First-principles data

When La at the Hf site in amorphous HfO2 and amorphous SiO2 between TiN(001) electrodes with 1.7 additional O per nm² (8.7 Å from the electrode's outer plane at interface 1 (with the amorphous HfO2) and 3.5 Å from the boundary between the oxides, in the amorphous HfO2, at a site bonded to 7 O, 8.6×10¹³ per cm²) is calculated with r2SCAN (remark: one site in one model), the q at EF of the electrode is -1 e, the defect-induced gain in Bader electrons of the electrode is -0.42, the net Bader charge of the La atom is 2.11 e and the shortest interatomic distance from the La atom to a bonded neighbor, O is 2.310 Å.